Simulation summary

Task: estimate the TASK result for a germanium vacancy (V_Ge) near the interface of SiO2 with (001)-oriented Si0.5Ge0.5 biaxially strained to match silicon (2.1 Å into Si0.5Ge0.5 from interface no. 1, site having 2 Ge and 2 Si atoms as bonding partners) (remark: one site in one model; one charge is only metastable; the defect moves or rebonds away from this site; includes a wider rearrangement of the stack; the carrier is trapped on other atoms nearby; its rebonding leaves an atom further out short of a bond; the same calculation in HSE06 missed its lab check).
Answer: thermodynamic charge transition level ε(0/-1) referenced to the Si0.5Ge0.5 valence band maximum -0.15 eV

Q: What does TASK give for a Si vacancy near the interface of pseudomorphic Si0.5Ge0.5 on Si(001) (4.8 Å into the Si from interface 1, at a site bonded to 4 Si) (remark: one site in one model; the same calculation in HSE06 missed its lab check)?
A: The thermodynamic charge transition level ε(0/-1) referenced to the Si0.5Ge0.5 valence band maximum is 0.11 eV and the thermodynamic charge transition level ε(-1/-2) referenced to the Si0.5Ge0.5 valence band maximum is 0.18 eV.